1. free-standing (001) slab of monoclinic (P21/c) HfO2 with 6 cation layers, 1 Y (on Hf) + 1 H (interstitial) per 53 Å² 2×1 cell, clean faces, dopants in the first cation layer: PBEsol on r²SCAN+rVV10 geometries (remark: not checked against measurements) solution energy (taking up bixbyite Y2O3 and H2O and giving off monoclinic HfO2) -1.638 eV per Y, change on doping in the vacuum-level step (face near the dopants minus far face) -0.63 eV
2. vacuum-separated ZrO2 (111) slab containing 6 cation planes and constructed from the non-centrosymmetric orthorhombic structure (space group Pca2_1), polarization along c, 1 OH⁻ added on the face P points toward and 1 H⁺ on the face it points away from, 2 Y replacing Zr with 1 O vacancy per 46 Å² cell, dopants in the first cation layer of the face P points away from: one-shot HSE06 on r²SCAN+rVV10 orbitals and geometries (remark: not checked against measurements; includes a lasting rearrangement of the host) solution energy (taking up bixbyite Y2O3 and giving off monoclinic ZrO2) -0.421 eV per Y